At the r2SCAN meta-GGA level, LaY₂MnO (space group #123) shows a net spin moment of 0.00 μB/atom. According to r2SCAN meta-GGA, SnB4O7 (space group Pmn21) has an atomic volume of 8.5 A^3/atom. According to GGA-PBE, m-lithium zirconate has an atomic volume of 10.4 A^3/atom. At the r2SCAN+D4 level, molybdenum antimonide (space group #229) shows a net spin moment of 0.00 μB/atom. At the r2SCAN meta-GGA level, SrGaSiH (space group #186) shows a mass density of 4.08 g/cc, a signed distance to the hull of all other phases (positive above) of 81 meV/atom and an atomization energy per atom of 3.34 eV per atom. According to HSE06 hybrid DFT, CuGaBr₄ (space group #112) has a calculated Eg (direct) of 3.31 eV. According to r2SCAN, of the electrons alone, lithium cyanide (space group #186) has a refractive index of 1.476 and a Δn of 0.120. According to r2SCAN meta-GGA, Lu₃YN₄ (space group #123) has a calculated Eg (direct) of 0.32 eV.